Computed values

Q: What does transition-state theory on HSE06-D3(BJ)//r2SCAN+rVV10 give for the etch step (*O)2SiF2 + PF5(g) → (*O)SiF3 + *OPF4 (PF5 breaking the Si-O back bond) on OH-terminated α-quartz SiO₂(0001) (geminal silanols, 9.7 OH/nm²) (1.44 nm² surface cell) (remark: r2SCAN+rVV10 missed its lab check on barriers)?
A: The common logarithm of the rate in s⁻¹ per empty site for crossing the barrier from the gas at 1 Torr and 25 °C is -48.9, the common logarithm of the rate in s⁻¹ per empty site for crossing the barrier from the gas at 1 Torr and 250 °C is -28.3, the common logarithm of the rate in s⁻¹ per empty site for crossing the barrier from the gas at 1 Torr and 600 °C is -17.2, the log10 k (k in s⁻¹, reaction from the adsorbed state, 25 °C) is -43.7, the log10 k (k in s⁻¹, reaction from the adsorbed state, 250 °C) is -20.8 and the log10 k (k in s⁻¹, reaction from the adsorbed state, 600 °C) is -8.6.

Q: What does transition-state theory on RPBE//r2SCAN+rVV10 give for the reaction SiCl2(g) + H* → SiHCl2* (insertion in a surface bond) at a surface Si atom at a step's edge on H-terminated Si(001)-(2×1) stepped surface whose SB step edges are not rebonded (4.73 nm² surface cell) (remark: not checked against measurements)?
A: The lg(r/s⁻¹) per free surface site, gas → TS, 1 Torr, 400 °C is -7.3, the lg(r/s⁻¹) per free surface site, gas → TS, 1 Torr, 600 °C is -5.3, the lg(r/s⁻¹) per free surface site, gas → TS, 1 Torr, 800 °C is -4.1 and the lg(r/s⁻¹) per free surface site, gas → TS, 1 Torr, 1000 °C is -3.2.

Q: What does transition-state theory on rev-vdW-DF2//r2SCAN+rVV10 give for the reaction SiH4(g) → SiH3* + H* (dissociative adsorption) at the two atoms of one dimer (bare Ge and bare Ge) on clean Si0.5Ge0.5(001)-2×1, strained to the lattice of Si (−2.0%) (2.36 nm² cell) (remark: r2SCAN+rVV10 missed its lab check on barriers; one random arrangement of the alloy)?
A: The lg(r/s⁻¹) per free surface site, gas → TS, 1 Torr, 400 °C is -0.6, the lg(r/s⁻¹) per free surface site, gas → TS, 1 Torr, 600 °C is 0.3, the lg(r/s⁻¹) per free surface site, gas → TS, 1 Torr, 800 °C is 0.9, the lg(r/s⁻¹) per free surface site, gas → TS, 1 Torr, 1000 °C is 1.4, the log10 of the surface reaction rate constant in s⁻¹, starting from the adsorbed state, at 400 °C is 6.6 and the log10 of the surface reaction rate constant in s⁻¹, starting from the adsorbed state, at 600 °C is 7.8.

Task: estimate the transition-state theory on RPBE//r2SCAN+rVV10 result for the etch step (*Ge)(*GeH)2GeF + HCl(g) → (*Ge)(*GeH)GeClF + *GeH2 (HCl breaking the Ge-Ge chain bond) on Ge(110) with a single hydrogen atom chemisorbed on each first-layer germanium atom (1.36 nm² surface cell) (remark: r2SCAN+rVV10 missed its lab check on barriers).
Answer: common logarithm of the rate in s⁻¹ per empty site for crossing the barrier from the gas at 1 Torr and 25 °C -30.0, common logarithm of the rate in s⁻¹ per empty site for crossing the barrier from the gas at 1 Torr and 250 °C -15.7 and common logarithm of the rate in s⁻¹ per empty site for crossing the barrier from the gas at 1 Torr and 600 °C -8.0